First-principles data

Ti3NbN4 (P4/mmm, No. 123); GFN1-xTB (tight binding); frequency of the lowest Γ-point optical mode (negative values denote imaginary frequencies): 117.7 cm-1
Ge3Si5 (Cmm2), at 2 GPa; Tersoff (force field); frequency of the lowest Γ-point optical mode (negative values denote imaginary frequencies): 172.8 cm-1
La2Lu2N3F3 (Pm, No. 6); SevenNet-l3i5+D3(BJ) (machine-learned potential); frequency of the lowest Γ-point optical mode (negative values denote imaginary frequencies): 51.46 cm-1
Cd2SSe (P3m1), -1.5% biaxial strain in the (0001) plane; PBEsol; frequency of the lowest Γ-point optical mode (negative values denote imaginary frequencies): 35.45 cm-1
CsBa2AsCl2 (P-6m2), +2.25% uniaxial strain along [11-20], other dimensions held; PBE; frequency of the lowest Γ-point optical mode (negative values denote imaginary frequencies): 20.47 cm-1
wurtzite InSb (P63mc), +2.4% uniaxial strain along [1-100]; PBE+D3; frequency of the lowest Γ-point optical mode (negative values denote imaginary frequencies): 23.13 cm-1
In3NPAs (P3m1, No. 156); revPBE; frequency of the lowest Γ-point optical mode (negative values denote imaginary frequencies): 42.08 cm-1
ordered In0.25Ga0.75N (P-4m2, No. 115), (001)-plane biaxial strain: -1.2%; SevenNet-l3i5 (machine-learned potential); frequency of the lowest Γ-point optical mode (negative values denote imaginary frequencies): 106.0 cm-1